Calculated properties

With B2GP-PLYP-D3(BJ)//ωB97X-D3(BJ), we obtain for the unimolecular decomposition of SnBrI(g) to SnBr(g) and I(g) (remark: not checked against measurements) a bond dissociation energy at 0 K of 2.75 eV.